At the PET-OMat-S (machine-learned potential) level, CdZnSSe (R3m) (-0.5% (0001) biaxial strain) shows a lowest ω_opt(Γ) (< 0 if imaginary) of 47.91 1/cm.